Simulation summary

compound	space group	case	method	calculated smallest direct gap [eV]
Mg₃Sn₃Se₂Te₄	No. 12	+2% strain applied along the [001] axis	HSE06	0.843
Ba₂SnAsBi	No. 36	-	HSE06	0.442